DFT results

PF3* on Al-terminated RuAl(100); detailed balance with unit sticking on rev-vdW-DF2 (remark: this method missed its lab check on binding energies; an adsorbate has partly split; some starts fell apart, so it may be short-lived); common logarithm of the desorption rate coefficient k_des in s⁻¹ at 200 °C -2.9; common logarithm of the desorption rate coefficient k_des in s⁻¹ at 300 °C 0.4; common logarithm of the desorption rate coefficient k_des in s⁻¹ at 400 °C 2.6
4H polytype of SiC (P6₃mc) with antimony substituted for 2.08% of its carbon atoms (1.0×10²¹ dopants per cm³), dopants: neutral and periodic, site: hexagonal, neighbors: 4 Si, lattice: undoped r2SCAN, site symmetry: 3m, SOC: off; HSE06 on r²SCAN geometries (remark: not checked against measurements; another form is close in energy, and other methods may prefer it); EF − EC (undoped host with the same number of electrons in jellium) 0.334 eV
pristine (110) facet of Mo, ordered monolayer of the alcohol C12H26O (R-OH → RO* + ½ H2, R = dodecyl), Γ = 4.77 molecules nm⁻², 1/cell; optB88-vdW on rev-vdW-DF2 geometries (remark: this kind of calculation missed its lab check; such changes were mostly too negative; noisy by about 0.05 eV); change in work function after coating (Δφ) -2.12 eV
wz-ZnO with a cation-site Be concentration of 41.7%, zero pressure, single Zn28Be20O48 SQS realization, uniform (no nucleation or domain walls) switching through the layered hexagonal structure; HSE06 on r²SCAN+rVV10 geometries; calculated band-gap energy (at the transition state) 3.95 eV
amorphous SiO2 between TaN(001) electrodes with 4.0 more O per nm², model's 82 O atoms bonded to two Si in the amorphous SiO2 in a stack; PBEsol on r²SCAN geometries (remark: atoms' shifts narrowly missed their lab check; one small model of the interface; the shift's zero is unsure by a few tenths of an eV); mean oxygen 1s core-level binding-energy shift (initial state) from the average over the amorphous SiO2 region 3 to 5.5 Å from the metal -0.08 eV; lowest O 1s binding energy shift in the initial-state approximation, relative to the average binding energy in amorphous SiO2 at 3–5.5 Å from the metal -0.67 eV; maximum initial-state O 1s core-level shift relative to the mean line in amorphous SiO2 3 to 5.5 Å from the metal 0.51 eV
Si2H6 adsorbed at the fluorinated (10-10) face of wurtzite ZnO, 11.9 F per square nanometre, 0.75 intact molecules per nm²; RPBE-D3//r²SCAN+rVV10 (remark: not checked against measurements; the surface is metastable, as it has a lower form; at best metastable, as a reacted form is lower in r2SCAN+rVV10); adsorption energy, negative when adsorption is favourable -0.44 eV
the reaction O3* → O2* + O* on Pt(111); optB88-vdW//rev-vdW-DF2 (remark: not checked against measurements); reaction energy with each species adsorbed separately -1.62 eV
Si0.5Ge0.5(100)-(2×1), with one H on each dimer atom, surface Ge atom (bonded to H, Si and Ge, and to O of the adsorbate; level with the adsorbate-free surface's top heavy atom) beside reacted O3 (split into O (on Si) and O2 (on Ge and Si)), coverage 0.82 per nm²; HSE06 ΔSCF on r²SCAN+rVV10 geometries (remark: one random arrangement of the alloy; a 3p hole stands in for the 3d one; other products may be lower); germanium 3d5/2 ionisation energy referred to the adsorbate-free surface's vacuum level after calibration against a single measured line 34.55 eV; Ge 3d5/2 chemical shift referenced to the substrate's own Ge 3d5/2 line 0.87 eV